First-principles data

Calculations on Sn4Se5S3 (space group Cm) (+1% uniaxial strain along [100]) with PBE+D3 (remark: doubtful) yield a hole effective mass (harmonic mean over directions) of 0.724 mₑ.
With PBEsol, we obtain for ordered Ge₂.₅Si₀.₅N₄ (space group R-3m) (-2.4% uniaxial strain along [1-100]) (remark: doubtful) a hole effective mass (harmonic mean over directions) of 0.768 mₑ.
With PBE, we obtain for Li2 O6 Te1 Zr1 (space group R3) (-0.8% biaxial strain in the (0001) plane) a hole effective mass (harmonic mean over directions) of 2.703 mₑ, an energy difference ΔE with respect to the unstrained lattice of 1.128 meV per atom and an average in-plane stress (tensile positive) of -1.761 GPa.
With PBE, we obtain for In4BAl3N8 (space group Cm) a hole effective mass (harmonic mean over directions) of 0.442 mₑ.
With PBE, we obtain for Al1 In2 N4 Y1 (space group Pmm2) (remark: doubtful: the gap is so narrow that the bands may be inverted) a hole effective mass (harmonic mean over directions) of 0.513 mₑ.
With AM05+U, we obtain for LiZnSb (space group P63mc) (-2.4% uniaxial strain along [010]) a hole effective mass (harmonic mean over directions) of 0.261 mₑ.
Calculations on ordered Mg₀.₅Zn₀.₅Te (space group P3m1) (-1.2% biaxial strain in the (0001) plane) with GLLB-SC yield a hole effective mass (harmonic mean over directions) of 0.362 mₑ.
With PBEsol, we obtain for YTaO₄ (yttrium tantalate) (space group I-4m2) (on the lattice of ScTaO4) a hole effective mass (harmonic mean over directions) of 2.180 mₑ.
Calculations on h-boron nitride (space group P6₃/mmc) (+1.5% uniaxial strain along [0001], other dimensions held) with non-SCC DFTB+LJ (tight binding) (remark: doubtful) yield a hole effective mass (harmonic mean over directions) of 0.956 mₑ.
With PBE+D3, we obtain for cubic perovskite CsCdF3 (space group Pm-3m) (+2.4% uniaxial strain along [001]) (remark: doubtful) a hole effective mass (harmonic mean over directions) of 1.125 mₑ.
With WC, we obtain for Br1 C2 Sc3 (space group P-3m1) (remark: doubtful) a hole effective mass (harmonic mean over directions) of 0.649 mₑ.
Calculations on ordered Mg₀.₅Zn₀.₅O (space group P-4m2) (-1.6% biaxial strain in the (110) plane) with PBE+D3(BJ) yield a hole effective mass (harmonic mean over directions) of 0.804 mₑ, an energy difference ΔE with respect to the unstrained lattice of 2.141 meV per atom and an average in-plane stress (tensile positive) of -1.738 GPa.